{"formula": "BaCu6O4", "sg": "Pnna", "xc": "r²SCAN+U", "B_0 [GPa]": 66}
{"formula": "TlBi3", "sg": "R-3m", "xc": "r²SCAN+rVV10", "magnetic moment [μB/atom]": 0.00}